crystal & symmetry & case & theory & remark & energy of formation [eV] \\
\hline
ordered YTe$_{0.5}$Se$_{0.5}$ & P6$_3$/mmc & neutral Y interstitial, 32-atom cell, chemical potentials of the pure elements & hybrid DFT (HSE06) & doubtful: it includes the strain energy of another functional's geometry & 4.37 \\
SrMg$_2$Rh$_2$ & I4/mmm & neutral Rh vacancy, 25-atom cell, chemical potentials of the pure elements & hybrid DFT (HSE06) & doubtful: it includes the strain energy of another functional's geometry & 0.72 \\
MgNi2O4 & C2/m & neutral O vacancy (site 2 of 3), 28-atom cell, from the pure elements & hybrid DFT (HSE06) & doubtful: it includes the strain energy of another functional's geometry & 2.47 \\
ScCo$_4$Zn & F$\bar{4}$3m & neutral Co-on-Zn antisite, 24-atom cell, chemical potentials of the pure elements & DFT (PBEsol) & - & 0.69 \\